PBEsol predicts that the MoPt2-type VNi$_2$(010) surface (3.6-Å-thick slab) has a magnetic moment of 0.6 μ_B/atom.

PBEsol gives the (10-11) surface of IrCo6 (space group R-3) (12.5 Å film) a magnetic moment of 1.5 μ_B/atom.

r2SCAN+D3(BJ) predicts that NdOI (space group No. 129) has a magnetic moment of 1.0 μ_B/atom.

LDA gives the Fe$_2$CoNi(100) surface (space group No. 44) (7.4-Å-thick slab) a magnetic moment of 1.9 μ_B/atom.

LDA gives the Pd$_2$Ni$_5$(100) surface (space group No. 12) (8.0-Å-thick slab) a magnetic moment of 0.6 μ_B/atom.

r2SCAN gives Sm$_2$O$_2$Te (space group No. 139) a magnetic moment of 2.0 μ_B/atom.

r2SCAN+rVV10 predicts that TiBr3 (space group R-3) has a magnetic moment of 0.2 μ_B/atom.

PBE predicts that MnZnOTe (space group P3m1) has a magnetic moment of 1.3 μ_B/atom.